Calculated properties

Li6O(PO4)Br (F-43m), (211) surface, ending in Br (out of O2PBr) over Li, O and 2 Li and, on the other side, ending in Li2O2 over O2P (out of O2PBr) and Li by r2SCAN => surface energy averaged over both terminations 0.75 J/m², occupied surface-state energy referenced to the valence band top 0.72 eV, energy of the lowest unoccupied surface state below the CBM 1.40 eV, tensile surface stress averaged over both faces and all in-plane directions 0.2 N/m
Cu3TaTe3Se (R3m), (10-11) surface, ending in half a plane of Cu over Te and, on the other side, ending in half a plane of Cu over 2 Te by r2SCAN+rVV10 => surface energy averaged over both terminations 0.56 J/m², tensile surface stress averaged over both faces and all in-plane directions 0.0 N/m
Ba3 O12 Sr1 Ti4 (#107), (110) surface plane, terminated by half a layer of O over Ba<sub>2</sub>Ti<sub>2</sub>O<sub>2</sub> and, on the other side, terminated by half a layer of O over BaSrTi<sub>2</sub>O<sub>2</sub> by r2SCAN => surface energy averaged over both terminations 1.25 J/m², tensile surface stress averaged over both faces and all in-plane directions 0.2 N/m
Ag2 Ba1 Ga1 Sn1 (#44), (112) surface plane, terminated by half a layer of Ga over Ag and, on the other side, terminated by half a layer of Ga over BaSn by r2SCAN => surface energy averaged over both terminations 0.73 J/m², tensile surface stress averaged over both faces and all in-plane directions 0.4 N/m
L12 YPt<sub>3</sub> (#221), (100) surface plane, terminated by YPt over 2 Pt and, on the other side, terminated by 2 Pt over YPt by r2SCAN => surface energy averaged over both terminations 1.94 J/m², tensile surface stress averaged over both faces and all in-plane directions 2.1 N/m
N4 Ti3 V1 (#221), (210) surface plane, terminated by Ti<sub>2</sub>N<sub>2</sub> over TiVN<sub>2</sub> and, on the other side, terminated by TiVN<sub>2</sub> over Ti<sub>2</sub>N<sub>2</sub> by r2SCAN => surface energy averaged over both terminations 2.30 J/m², tensile surface stress averaged over both faces and all in-plane directions 2.2 N/m
BaMgIn11 (C2/m), (010) surface, ending in 2 In over 2 In and 2 In and, on the other side, ending in BaMgIn over 2 In by r2SCAN => surface energy averaged over both terminations 0.48 J/m², tensile surface stress averaged over both faces and all in-plane directions 1.0 N/m
B2 Cr1 Ta2 (#127), (110) surface plane, terminated by half a layer of B over Ta and, on the other side, terminated by half a layer of B over Ta<sub>2</sub>B<sub>2</sub> by r2SCAN => surface energy averaged over both terminations 4.01 J/m², tensile surface stress averaged over both faces and all in-plane directions 3.9 N/m
spinel cadmium thioindate, (100) surface plane, terminated by half a layer of Cd over 2 S by r2SCAN => surface energy averaged over both terminations 0.51 J/m², occupied surface-state energy referenced to the valence band top 0.61 eV, tensile surface stress averaged over both faces and all in-plane directions 0.5 N/m
ZnGeAsP (R3m), (0001) surface, ending in Zn over P and, on the other side, ending in As over Ge by r2SCAN => surface energy averaged over both terminations 0.40 J/m², tensile surface stress averaged over both faces and all in-plane directions 0.3 N/m
Mn1 O8 Sb2 Sn1 (#65), (110) surface plane, terminated by 2 O over 2 Sb and, on the other side, terminated by 2 O over MnSn by r2SCAN => surface energy averaged over both terminations 1.31 J/m², tensile surface stress averaged over both faces and all in-plane directions 1.4 N/m
F8 Mg1 Zn3 (#8), (100) surface plane, terminated by F over Zn and F and, on the other side, terminated by F over Zn and 2 F by r2SCAN => surface energy averaged over both terminations 0.39 J/m², tensile surface stress averaged over both faces and all in-plane directions 0.5 N/m